Simulation summary

At the HSE06 level, Hg₂MgZn₃SSe₅ in Cm shows a formation energy referenced to the Cm phases of Hg₂Zn₄SSe₅ and Hg₂Mg₄SSe₅ of 0.161 meV atom⁻¹.